Calculated properties

Compound; Space group; System; Functional; Remark; Result
a-In-Ga-O (cation ratio In:Ga = 1:5); -; O atom (bonded to 3 Ga at 1.95 to 2.00 Å), defect-free, quenched sample 4; LAK on r2SCAN geometries; "such values missed their lab check; a learned potential made the glass"; quadrupole coupling C_Q of ¹⁷O 3.73 MHz
pristine (010) facet of Pnma NiSi (smallest lattice constant b); -; "surface Ni atom (bonded to 4 Si, and to 2 C of the adsorbate; 0.1 Å above the adsorbate-free surface's top heavy atom) beside intact adsorbed RuCp2, coverage 0.89 per nm²"; PBEsol ΔSCF on r2SCAN+rVV10 geometries; "its lab check passed, but had no case like this; the thin slab distorts; the surface is metastable, as it has a lower form; partly dissociated, with a bond stretched by over 18%"; core-level Ni 2p3/2 binding-energy shift (relative to the substrate's own line) -0.70 eV
hydroxylated α-cristobalite SiO2(101) (single silanols, 4.9 OH/nm²); -; "band of the Si-O stretch of OH bonded to Si (mixed with the bend of OH bonded to Si; motion of the slab's own bonds; 5 modes per cell) at the reacting site before the step O-H* + GaMe3 → O-GaMe2* + CH4, 1.6 nm² cell"; r2SCAN+rVV10; such values missed their lab check in r2SCAN+rVV10; "harmonic wavenumber (intensity-weighted mean) 915 cm-1; harmonic wavenumber with D in place of H 873 cm-1"
beta-Si3N4; P63/m; Mg on Si's site next to Si on N's site, on the N site with 3 Si neighbours at a mean 1.73 Å, net spin 1 μB at charge 0 and 0 μB at charge -1, in a metastable form at charge 0; hybrid DFT (HSE06); "it has rearranged away from the named sites; such values missed their lab check"; "relaxation energy (charge 0, from the geometry of charge -1) 1.05 eV; Huang Rhys factor (charge 0, from the geometry of charge -1) 30; effective phonon energy (charge 0, along the 0/-1 configuration coordinate) 30 meV; relaxation energy (charge -1, from the geometry of charge 0) 1.02 eV; Huang Rhys factor (charge -1, from the geometry of charge 0) 27; effective phonon energy (charge -1, along the 0/-1 configuration coordinate) 32 meV"
a-In-Ga-O (cation ratio In:Ga = 3:1); -; O atom (bonded to 2 In and 1 Ga at 1.86 to 2.20 Å), defect-free, quenched sample 7; LAK on r2SCAN geometries; "such values missed their lab check; a learned potential made the glass"; quadrupole coupling C_Q of ¹⁷O 5.04 MHz
silicon (111) surface with one OH bonded to every outermost atom; -; "Zr atom (in Cl3Zr; bonded to 3 Cl, and to 3 O of the surface) of reacted ZrCl4 (split into Cl3Zr (on O) and Cl (with no bond to the surface)), coverage 0.87 per nm²"; r2SCAN on r2SCAN+rVV10 geometries; "an idealized termination; other products may be lower"; Bader charge of Zr (ground state) 2.50 e
oxygen vacancy near the a-ZrO2/a-Al2O3 interface; -; 1.9 Å into the amorphous Al2O3 from interface 1, at a site bonded to 3 Al; hybrid DFT (HSE06); "one site in one model; a metastable level; includes a wider rearrangement of the stack; not converged with the cell's size; this method missed its lab check; includes rebonding"; "vertical level above valence band of amorphous ZrO2 (charge +1 to 0) 4.67 eV; relaxation energy after the vertical transition (charge +1 to 0) 1.69 eV; vertical level above valence band of amorphous ZrO2 (charge 0 to +1) 1.51 eV; relaxation energy after the vertical transition (charge 0 to +1) 1.47 eV; mass-weighted displacement ΔQ between the charge states (+1/0) 10.0 amu^½ Å"
ordered Hf0.5Zr0.5O2; Pc, No. 7; magnesium incorporated on the hafnium sublattice adjacent to silicon incorporated on the hafnium sublattice (Mg(Hf)–Si(Hf)), polar orthorhombic phase, Hf and Zr in alternate (001) planes, charge -2, atom: Mg with 7 O at 2.03 to 2.46 Å, part of the defect; r2SCAN ΔSCF; "such values missed their lab check, which had only other elements; the frozen core may make Mg's shifts 10 to 20% too large"; "core-level Mg 2p binding-energy shift (relative to Mg on Hf's site at charge -2) 0.18 eV; initial-state part of the Mg 2p shift (relative to Mg on Hf's site at charge -2) 0.18 eV; final-state (screening) part of the Mg 2p shift (relative to Mg on Hf's site at charge -2) 0.00 eV"
bixbyite In2O3; Ia-3; interstitial O next to interstitial O, charge -2, C1 symmetry, local vibrational mode: the 5th highest of 5; DFT (r2SCAN); "its lab check passed, but had no case like this; may lie within the host's longitudinal optical band"; "harmonic wavenumber 641 cm-1; harmonic wavenumber (¹⁸O in place of ¹⁶O at both of the defect's O) 637 cm-1"
Si3H8* → SiH3SiH2SiH2* + H* on CsCl-type RuSi(110), Ru/Si termination, 3.1 PF3 per nm² precoverage; -; 0.97 nm² cell; harmonic transition-state theory on rev-vdW-DF2; "this method missed its lab check on clean surfaces' barriers; an adsorbate has partly split"; log10 of the backward rate constant in s⁻¹ (300 °C, per site at unit coverages) 10.1
reaction SiH2Cl2* → SiHCl2* + H* on Si-terminated C54-TiSi2(111) precovered with 3.9 (Cp) per nm²; -; 1.82 nm² cell; RPBE//rev-vdW-DF2; "the layer has a lower arrangement that the search missed; the barrier may be too high, as the path starts above the reactants' lowest state; the surface itself rearranges; the layer rearranges into a higher form than its reference, and a lower one may exist; the saddle is mainly another motion than the bond's breaking"; energy of the transition state relative to the gas-phase reactant 2.03 eV
a-SiOCN (11 at.% H, Si40O40N18C10H14 supercell); -; reaction Si-N + CH3OH → Si-OCH3 + H-N of one molecule with one Si-N bond, at one 1.72 Å bond picked for a low transition state, with the attacked Si bonded to 1 O and 3 N, and the leaving N to 1 H and 2 Si at angles of 116° and 116° to the bond, with the molecule beside it, before it reacts; r2SCAN+rVV10; the glass is a bond-switching model; "Bader charge of the attacked Si 3.14 e; Bader charge of the leaving N -1.96 e; Bader charge of the molecule's O -1.22 e; Bader charge of the transferred H 0.64 e"